Simulation summary

We ran DFT (r2SCAN) on AgPdSc₄ [F4̄3m, No. 216] and found that its reflectivity at 450 nm is 47 %, its reflectivity at 550 nm is 60 %, its reflectivity at 633 nm is 56 % and its reflectivity at 650 nm is 56 %.